{"formula": "hydroxylated α-cristobalite SiO2(101) (single silanols, 4.9 OH/nm²)", "case": "band of the O-H stretch of weakly hydrogen-bonded OH bonded to Si (one mode per cell) at the reacting site before the step O-H* + SiH2I2 → O-SiH2I* + HI, 1.6 nm² cell", "xc": "rev-vdW-DF2", "⟨d⟩ of the stretching bonds [angstrom]": 0.981}
{"formula": "the reaction CH3CHC(O)CHCCHC* → CH2CHC(O)CHCCHC* + H* on Ru(0001)", "xc": "harmonic transition-state theory on RPBE//rev-vdW-DF2", "log10 k_fwd (s⁻¹) at 200 °C": 9.2, "log10 k_fwd (s⁻¹) at 300 °C": 9.9, "log10 k_fwd (s⁻¹) at 400 °C": 10.3, "log₁₀(k_−1/s⁻¹), reverse step, per site with θ = 1 for each reacting adsorbate, T = 300 °C": 5.9}
{"formula": "gas-phase reaction SeH(NHtBu) → SeH(NH2) + Me2C=CH2", "xc": "ωB97M(2)//PBE0-D3(BJ)", "remark": "not checked against measurements", "enthalpy of reaction at 298 K [kJ mol⁻¹]": 79.0}
{"formula": "[Ce(C4H4O6)(H2O)6]2+ (solvent: water)", "case": "square antiprismatic, singlet, ligand bound by 1 alcohol O and 1 carboxyl O, protonated at alcohol O and carboxyl O; ligand, in any protonation state: L-tartrate", "xc": "ωB97M-V/SMD//B3LYP-D4 with 12 explicit outer waters", "summed IAO partial charge of the outer waters [e]": 0.61}